We ran r²SCAN with half a core hole on an O atom (neighbours Ga at 1.84 Å (which has 4 O), Zn at 1.89 Å (3 O), In at 2.09 Å (4 O); 2.82 Å from the defect) at an O vacancy (charge +2; the missing O was bonded to 1 In, 1 Ga and 1 Zn; nearest metals In at 2.3 Å, Zn at 2.4 Å, Ga at 2.7 Å, Zn at 2.9 Å and Zn at 3.5 Å) in low-density non-crystalline InGaZnO4 (mass density 4.75 g/cm³) (broadening of 1 eV, energy axis shifted so the ZnO peak matches experiment) (remark: such values missed their lab check; a learned potential made the glass; includes a lasting rearrangement of the glass) and found that its photon energy at which the O K-edge absorption cross section first reaches 0.25 Mb is 532.08 eV, its O K-edge absorption centroid position in the 528–548 eV window is 538.93 eV, its oxygen K-edge absorption peak energy (1st of 5 peaks) is 533.6 eV, its O K-edge absorption peak energy (2nd of 5 peaks) is 535.6 eV, its O K-edge XAS peak energy E_peak (3rd of 5) is 537.2 eV and its energy position of peak 4 of 5 in the O K-edge X-ray absorption near-edge structure is 540.9 eV.
When an O atom (neighbours Zn at 1.96 Å (which has 4 O), Zn at 2.02 Å (4 O), In at 2.26 Å (5 O), In at 2.27 Å (6 O); 2.52 Å from the defect) at an O vacancy (charge +2; the missing O was bonded to 2 In and 1 Zn; nearest metals In at 2.1 Å, Zn at 2.2 Å, In at 2.3 Å, Zn at 2.9 Å and In at 2.9 Å) in amorphous In-Zn oxide (In:Zn = 1:1) (1 eV broadening, energy scale calibrated to ZnO's measured peak) is calculated with LAK with a full core hole on r²SCAN geometries (remark: such values missed their lab check; a learned potential made the glass), the photon energy at which the O K-edge absorption cross section first reaches 0.25 Mb is 531.48 eV, the O K-edge absorption centroid position in the 528–548 eV window is 538.06 eV, the oxygen K-edge absorption peak energy (1st of 3 peaks) is 534.2 eV, the O K-edge absorption peak energy (2nd of 3 peaks) is 537.3 eV and the O K-edge XAS peak energy E_peak (3rd of 3) is 545.2 eV.